Simulation summary

formula	case	functional	remark	N_contacts/A for Ti(film)–O(electrode) [per nm²]	minimum Ti(film)–O(electrode) interatomic distance d_min [angstrom]	average length of interfacial contacts between Ti atoms of the film and O atoms of the electrode [angstrom]	N_contacts/A for O(film)–Sr(electrode) [per nm²]	minimum O(film)–Sr(electrode) interatomic distance d_min [angstrom]	average length of interfacial contacts between O atoms of the film and Sr atoms of the electrode [angstrom]
tetragonal-phase (P4mm) PbTiO₃(001) with SrO-terminated SrRuO₃(001) top and bottom contacts shorted together	17 cation planes thick, ending in TiO2, cubic perovskite SrRuO3 strained to fit the film, abrupt single-domain model, with Zr in place of all the outermost cations at its top interface, polarized away from the top interface, at the interface that the polarization points toward	r2SCAN+rVV10	not checked against measurements	6.6	1.80	1.80	26.6	2.98	2.98